Computed values

| crystal | space group | case | functional | remark | result |
|---|---|---|---|---|---|
| MoF6 on Al/Mo(110) at an Al precoverage of 14.3 atoms/nm² | - | simulation cell of 1.12 nm² in the surface plane | r2SCAN+rVV10//rev-vdW-DF2 | the same calculation in rev-vdW-DF2 missed its lab check on clean surfaces; an adsorbed state may be short-lived | energy of adsorption (negative = exothermic) -4.69 eV; adsorption energy relative to that on the clean surface (positive = destabilized) -1.32 eV |
| surface reaction Ti(CH3)Cl3(ads) + SiH3(ads) → Ti(CH3)Cl2(ads) + SiH3Cl(ads) on Si/Ti-terminated Ti5Si3(0001) | - | - | optB88-vdW//rev-vdW-DF2 | this method puts whole depositions too far uphill; the program warned about an electronic state | reaction energy with each species adsorbed separately -0.32 eV |
| amorphous In-Ga-Zn-O (In:Ga:Zn = 1:2:1) | - | Zn atom (with a share of the trapped electrons; neighbours O at 1.97, 2.11 and 2.15 Å; nearest metal Ga at 2.58 Å; 1.71 Å from the defect) at an O vacancy holding one H (charge -1; as H on metal; the missing O was bonded to 1 In, 1 Ga and 1 Zn; nearest metals Ga at 1.6 Å, Zn at 1.7 Å, In at 2.5 Å, Zn at 3.2 Å and Ga at 3.2 Å) | LAK on r2SCAN geometries | such values missed their lab check; a learned potential made the glass; metals trap two of the electrons, and in HSE06 such forms are almost never as stable as charge +1 | zinc-67 quadrupolar coupling C_Q 18.1 MHz; asymmetry η_Q of the quadrupole coupling tensor 0.46 |
| hydroxylated (111) surface of bixbyite-type Y2O3, bearing 3.1 bridging OH groups per square nanometre | - | reaction O-H* + O-Y(C5H5)2* → (O)2Y(C5H5)* + CpH (later ligand exchange; following O-H* + YCp3 → O-Y(C5H5)2* + CpH; the grafted Y is bonded to one O and one OH of the surface), 1.94 nm² slab cell | transition-state theory on rev-vdW-DF2//r2SCAN+rVV10 | r2SCAN+rVV10 missed its lab check on barriers | log10 k (k in s⁻¹) at 100 °C -8.0; log10 k (k in s⁻¹) at 200 °C -3.6; log10 k (k in s⁻¹) at 300 °C -0.8; log10 k (k in s⁻¹) at 400 °C 1.2 |
| α-Al2O3 | R-3c | Ba on Al's site, charge -1, Ba relaxed off the site | PBEsol (partly with r2SCAN force constants) + T-matrix | not checked against measurements; the defect's scattering is probably a little low; a charged defect's resonance can depend on the cell's size | lowest resonant phonon-scattering frequency, sharp or broad, from the scattering phase shifts 3.7 THz |
| AlCl3 on RuAl(100) with Al termination and an Ru precoverage of 22.3 per nm² | - | simulation cell of 1.07 nm² in the surface plane | rev-vdW-DF2 | the surface itself rearranges; the layer rearranges into a lower form than its reference; an adsorbed state may be short-lived; it may split as it lands; the layer has a lower arrangement that the search missed; the layer is metastable | total net Bader charge summed over the adsorbate atoms 0.05 e; work function change upon adsorption, ΔΦ 0.35 eV; ω_max of the adsorbate (harmonic) 518 cm^-1 |
| V_N carrying 2 extra H atoms near the Si2N2O/Si(001) heterointerface | - | at a depth of 0.2 Å in the Si from interface 1 | hybrid DFT (HSE06) | one site in one model | total spin magnetic moment (q = 0) 1 Bohr magnetons; Hirshfeld spin on the main spin-bearing atom, Si, q = 0 0.44 Bohr magnetons |
| diamond (carbon) | - | Pd_{C}, spin-polarized, total moment 3 μB at charge state -1 and 2 μB at charge state -2 | DFT (r2SCAN) | one charge would lose its carrier to a band | generalised configuration coordinate offset ΔQ between the -1 and -2 charge states 1.16 amu^½ Å; max. atomic displacement, -1/-2 0.10 Å |
| aqueous cleavage of the Si-O bond of Si(OH)3-OC2H5 (a cluster model of deposited SiO2) by HF with H3O⁺ | - | 3 additional explicit water molecules, 1 M preassociated etchant, alternative associative pathway, not the lowest path found | ωB97M-V/C-PCM//B3LYP-D4 | this method missed its lab check | overall free-energy barrier ΔG‡ (25 °C, largest climb from the reactants or any earlier minimum) 71.1 kJ/mol |
| Mg at the coincidence interface of Ru(0001) with Ta-terminated WC-type TaN(0001) | - | one solute atom per 1.01 nm², matched at 16:13 surface cells, rotated by 13.9°, TaN strained by 2.2% and 2.2% | DFT-PBEsol | the same calculation in r2SCAN missed its lab check; an idealized interface, with no sites tried inside the TaN; the conductor would break within itself first | change in ideal work of separation per segregant atom, Rice-Wang thermodynamic model, segregant on the TaN fracture surface (negative if embrittling) -1.35 eV |
| gallium zinc oxide (amorphous, 1 Ga per 2 Zn) | - | Zn atom (bonded to 5 O; 3.54 Å from the defect) at interstitial H (charge -1; as H on metal; nearest metals Zn at 1.6 Å, Zn at 1.7 Å, Zn at 2.3 Å, Zn at 2.5 Å and Ga at 2.9 Å) | DFT (r2SCAN) | not checked against measurements; a learned potential made the glass; usually not the lowest form at this charge; without the cell's charged background, about 0.2 eV higher per unit of positive charge; with the core hole its sign may differ | initial-state Zn 1s core-level binding energy shift relative to the Zn average in the defect-free film -0.13 eV; initial-state contribution to the Zn 1s binding energy shift, referenced to the same atom with no defect present -0.14 eV |
| OH/H-terminated AlN(10-10) (one OH on each surface Al, one H on each surface N) | - | band of the Al-O stretch of OH bonded to Al and Hf (one mode per cell) at the reacting site after the step O-H* + HfCl4 → O-HfCl3* + HCl, lateral cell size 0.9 nm² | DFT-PBEsol | the product may have lower forms | harmonic vibrational frequency 698 cm^-1 |
| ordered Ga0.5Al0.5Sb | P-4m2, no. 115 | Bi_{Sb}, ordered compound, μ_i set to the pure elements | r2SCAN+rVV10 with HSE06 band edges | not checked against measurements | ΔH_f (E_F = E_VBM + E_g/2) 0.52 eV; stable charge state q at midgap E_F 0.00 e |
| hydroxylated monoclinic HfO2(-111), with 2.3 terminal OH and 2.3 bridging OH per nm² | - | gain peak (mostly the O-H stretch of OH bonded to Hf and Mo) in the infrared difference spectrum (after less before, reacting groups only, field normal to the surface, 20 cm-1 line width) of the step O-MoF5* + H2O → O-MoF4(OH)* + HF (earlier: MoF6 binds at O-H and loses F as HF), 1.3 nm² cell | r2SCAN+rVV10 | such values missed their lab check in r2SCAN+rVV10; other bonds also changed, which the equation doesn't show; the product may have lower forms | harmonic vibrational frequency 3766 cm^-1 |
| homogeneous gas-phase protolytic reaction between Ta(CH3)3(OH)Cl and H2O producing Ta(CH3)3(OH)2 and HCl | - | - | ωB97X-D3(BJ) | - | length of the newly formed Ta–O bond in the first product 1.90 Å; BO_Mayer(Ta–O) of the new bond in product 1 1.15; q_Ta (Hirshfeld, product 1) 0.75 e; distance between the newly bonded H and Cl atoms in the second product 1.28 Å; BO_Mayer(H–Cl) of the new bond in product 2 0.99 |
| Ta-doped InGaZnO4 (R3m, 4% of Ga sites, 4.9×10²⁰ cm⁻³) | - | crystal with separate Ga and Zn layers, neutral dopants in a periodic supercell, undoped r2SCAN lattice parameters, without SOC | TASK on r2SCAN geometries | the same calculation in HSE06 missed its lab check | computed band gap change of the undoped host at the same electron concentration in a jellium background -0.027 eV; absorption-edge blueshift for the pristine host with as many added electrons and a uniform compensating background 1.041 eV; electron optical effective mass (undoped host, same electron concentration, jellium background) 0.417 m0; unscreened ω_p of the jellium-compensated pristine host at equal electron concentration 1.80 eV |
| Zn/Ti co-substituted wurtzite AlN with cation-site fractions of 16.7% Zn and 16.7% Ti | - | (0001) film, -3% biaxial strain, Al32Zn8Ti8N48 SQS cell, homogeneous polarization switching via the h-BN-like structure | HSE06 on r2SCAN+rVV10 geometries | not checked against measurements | barrier height for polarization switching 564.6 meV per formula unit |
| SiH3Cl* dissociating into SiH3* and Cl* on Ru/Si-terminated RuSi (CsCl type) (110) precovered with 3.1 PF3 per square nanometre | - | simulation cell of 0.97 nm² in the surface plane | rev-vdW-DF2 | the barrier may be too high, as the path starts above the reactants' lowest state | Si-Cl separation at the saddle point for the dissociating bond 2.62 Å; TS imaginary mode frequency with a frozen slab (absolute value) 55 cm^-1; net Bader charge on the adsorbate in the activated complex -0.12 e; ZPE(TS) − ZPE(reactant state) 0.02 eV |
| β-Ga2O3(010) (clean surface) | - | etch step PF3(g) → F (on 2 Ga) + PF2 (on 1 Ga and 1 O), with the surface's Ga-O parted (PF3 breaking its P-F bond), periodic slab with a lateral area of 1.37 nm² | r2SCAN+rVV10 | the saddle covers only a later part of the step; the surface is metastable, as it has a lower form | ZPE(TS) − ZPE(separated reactants) 0.06 eV |
| niobium disilicide (NbSi2) | P6222, no. 180 | Sn_{Si}, chemical potentials bounded by the elemental phases or spontaneous vacancy formation, competing compounds not considered | optB86b-vdW on r2SCAN geometries | not checked against measurements | dissolution energy of Sn from bulk Sn (Nb-rich) 0.65 eV; dissolution energy of Sn from bulk Sn (Si-rich) 1.45 eV |
| amorphous In-Ga-Zn oxide (In:Ga:Zn = 1:3:6) | - | O atom (bonded to 2 Ga and 1 Zn; 4.00 Å from the defect) at an O vacancy holding one H (charge +1; as H on metal; the missing O was bonded to 1 Ga and 3 Zn; nearest metals Zn at 1.6 Å, Ga at 2.3 Å, Zn at 2.5 Å, Ga at 3.0 Å and Zn at 3.2 Å) | DFT (r2SCAN) | such values missed their lab check; a learned potential made the glass | ¹⁷O quadrupole coupling constant (C_Q) 5.29 MHz; asymmetry η_Q of the quadrupole coupling tensor 0.75 |
| amorphous In-Ga-Zn-O (In:Ga:Zn = 3:1:1) | - | O atom (bonded to 3 In at 2.01 to 2.15 Å), defect-free, melt-quenched sample 5 | LAK on r2SCAN geometries | such values missed their lab check; a learned potential made the glass | ¹⁷O quadrupole coupling constant (C_Q) 4.12 MHz |
| a-InGaZnO4 (low density, 5.24 g/cc) | - | O atom (bonded to 3 In and 1 Zn; 3.14 Å from the defect) at an O vacancy holding one H (charge -1; as H on metal; the missing O was bonded to 2 In and 1 Zn; nearest metals In at 1.5 Å, In at 1.8 Å, Zn at 2.1 Å, Ga at 3.3 Å and Zn at 3.5 Å) | DFT (r2SCAN) | not checked against measurements; a learned potential made the glass; it may ionize in a larger cell; metals trap two of the electrons, and in HSE06 such forms are almost never as stable as charge +1; without the cell's charged background, about 0.2 eV higher per unit of positive charge; with the core hole its sign may differ | initial-state O 1s core-level binding energy shift relative to the O average in the defect-free film -0.26 eV; initial-state contribution to the O 1s binding energy shift, referenced to the same atom with no defect present 0.03 eV |
| monoclinic zirconium oxide | - | Be_{Zr}, charge -1, spin 1/2, about C1 symmetry, nucleus: O with 3 Zr at 2.12 to 2.27 Å and 1 O at 2.19 Å, with the most spin | r2SCAN on HSE06 geometries | this charge is never the stable one | C_Q(¹⁷O) -9.70 MHz; net spin within the atom's Voronoi cell 0.609 electrons |